Computed values

At the harmonic transition-state theory on RPBE//rev-vdW-DF2 level, the elementary step Mo(C2H4)F4* + * → MoF4* + C2H4* on Mo(110) (remark: the saddle has no imaginary mode on a rigid slab) shows a log10 of the forward rate constant in s⁻¹ (200 °C) of 4.0, a log10 of the forward rate constant in s⁻¹ (300 °C) of 5.6, a log10 of the forward rate constant in s⁻¹ (400 °C) of 6.7 and a log10 of the backward rate constant in s⁻¹ (300 °C, per site at unit coverages) of 1.0.
At the harmonic transition-state theory on rev-vdW-DF2 level, the surface reaction CH2CHCHCH2O* + O* ⟶ CH2CHCCH2O* + OH* on the Ru(10-11) slab (remark: this method missed its lab check on barriers) shows a log10 of the forward rate constant in s⁻¹ (200 °C, per site at unit coverages) of 1.7, a log10 of the forward rate constant in s⁻¹ (300 °C, per site at unit coverages) of 3.8, a log10 of the forward rate constant in s⁻¹ (400 °C, per site at unit coverages) of 5.2 and a log10 of the backward rate constant in s⁻¹ (300 °C, per site at unit coverages) of 4.6.
At the harmonic transition-state theory on r2SCAN+rVV10//rev-vdW-DF2 level, the dissociation of adsorbed AlH2F into adsorbed AlH2 and F on W(110) (remark: the same calculation in rev-vdW-DF2 missed its lab check on barriers) shows a log10 of the forward rate constant in s⁻¹ (200 °C) of -1.0, a log10 of the forward rate constant in s⁻¹ (300 °C) of 1.4, a log10 of the forward rate constant in s⁻¹ (400 °C) of 3.1, a log10 of the backward rate constant in s⁻¹ (300 °C, per site at unit coverages) of 10.3 and a log10 of the reaction probability per collision from the gas (300 °C) of 0.0.
According to harmonic transition-state theory on RPBE//rev-vdW-DF2, the reaction AlClI3* → AlI3* + Cl* on Al/Ir-terminated IrAl(110) (remark: a bond is so stretched that an adsorbate may be little more than its pieces; the path may rise further; the barrier may be far too high, as the path may not begin at the reactant's lowest pose; only an estimate, as no saddle converged) has a log10 of the forward rate constant in s⁻¹ (200 °C) of -1.3, a log10 of the forward rate constant in s⁻¹ (300 °C) of 1.0 and a log10 of the forward rate constant in s⁻¹ (400 °C) of 2.7.
At the harmonic transition-state theory on optB88-vdW//rev-vdW-DF2 level, the splitting of adsorbed BH2N(C(CH3)(NCH3))(CH3) into surface-bound BH2 and N,N'-dimethylacetamidinate fragments on the (111) face of copper (Me-amd: N,N'-dimethylacetamidinate) (remark: the same calculation in rev-vdW-DF2 missed its lab check on barriers) shows a log10 of the forward rate constant in s⁻¹ (200 °C) of 2.3, a log10 of the forward rate constant in s⁻¹ (300 °C) of 4.3, a log10 of the forward rate constant in s⁻¹ (400 °C) of 5.7, a log10 of the backward rate constant in s⁻¹ (300 °C, per site at unit coverages) of 11.9 and a log10 of the reaction probability per collision from the gas (300 °C) of -4.6.
At the harmonic transition-state theory on r2SCAN+rVV10//rev-vdW-DF2 level, the reaction CHOH* → CH* + OH* on Rh(111) (remark: the same calculation in rev-vdW-DF2 missed its lab check on barriers; the slab's lower magnetic state isn't used) shows a log10 of the forward rate constant in s⁻¹ (200 °C) of 7.6, a log10 of the forward rate constant in s⁻¹ (300 °C) of 8.5, a log10 of the forward rate constant in s⁻¹ (400 °C) of 9.1 and a log10 of the backward rate constant in s⁻¹ (300 °C, per site at unit coverages) of 0.9.
According to harmonic transition-state theory on rev-vdW-DF2, the reaction Ti(CH3)Cp2* → TiCp2* + CH3* on Si-terminated C54-TiSi2(111) (remark: this method missed its lab check on barriers; no saddle, as the path falls straight to the products) has a log10 of the forward rate constant in s⁻¹ (200 °C) of 8.2, a log10 of the forward rate constant in s⁻¹ (300 °C) of 8.8, a log10 of the forward rate constant in s⁻¹ (400 °C) of 9.3 and a log10 of the backward rate constant in s⁻¹ (300 °C, per site at unit coverages) of 6.8.
According to harmonic transition-state theory on r2SCAN+rVV10//rev-vdW-DF2, CCN* → C2* + N* on the Al-terminated θ-CuAl2(001) surface (remark: the same calculation in rev-vdW-DF2 missed its lab check on barriers) has a log10 of the forward rate constant in s⁻¹ (200 °C) of -5.9, a log10 of the forward rate constant in s⁻¹ (300 °C) of -2.6, a log10 of the forward rate constant in s⁻¹ (400 °C) of -0.3 and a log10 of the backward rate constant in s⁻¹ (300 °C, per site at unit coverages) of -3.4.
At the harmonic transition-state theory on r2SCAN+rVV10//rev-vdW-DF2 level, AlF* dissociation to Al* and F* on the Ir(111) surface (remark: the same calculation in rev-vdW-DF2 missed its lab check on barriers) shows a log10 of the forward rate constant in s⁻¹ (200 °C) of -16.0, a log10 of the forward rate constant in s⁻¹ (300 °C) of -11.0, a log10 of the forward rate constant in s⁻¹ (400 °C) of -7.5, a log10 of the backward rate constant in s⁻¹ (300 °C, per site at unit coverages) of 10.4 and a log10 of the reaction probability per collision from the gas (300 °C) of 0.0.
At the harmonic transition-state theory on r2SCAN+rVV10//rev-vdW-DF2 level, the reaction Ti(CH3)* → Ti* + CH3* on Si-terminated TiSi(210) (axes b < c < a) (remark: the same calculation in rev-vdW-DF2 missed its lab check on barriers) shows a log10 of the forward rate constant in s⁻¹ (200 °C) of 2.4, a log10 of the forward rate constant in s⁻¹ (300 °C) of 4.3, a log10 of the forward rate constant in s⁻¹ (400 °C) of 5.7 and a log10 of the backward rate constant in s⁻¹ (300 °C, per site at unit coverages) of 11.0.
According to harmonic transition-state theory on RPBE//rev-vdW-DF2, the reaction MoCp2* → Mo(cyclo[CCHCHCHCH])(Cp)* + H* on Mo/N-terminated β-Mo2N(001) has a log10 of the forward rate constant in s⁻¹ (200 °C) of 8.7, a log10 of the forward rate constant in s⁻¹ (300 °C) of 9.4, a log10 of the forward rate constant in s⁻¹ (400 °C) of 9.9 and a log10 of the backward rate constant in s⁻¹ (300 °C, per site at unit coverages) of 6.3.
According to harmonic transition-state theory on r2SCAN+rVV10//rev-vdW-DF2, the reaction Ti(CH3CH(CH3)O)* → Ti* + CH3CH(CH3)O* on Al-terminated γ-TiAl(110) (remark: the same calculation in rev-vdW-DF2 missed its lab check on barriers; the energy of spin polarization is rev-vdW-DF2's; the slab's lower magnetic state isn't used) has a log10 of the forward rate constant in s⁻¹ (200 °C) of 0.3, a log10 of the forward rate constant in s⁻¹ (300 °C) of 2.5, a log10 of the forward rate constant in s⁻¹ (400 °C) of 4.0 and a log10 of the backward rate constant in s⁻¹ (300 °C, per site at unit coverages) of 8.9.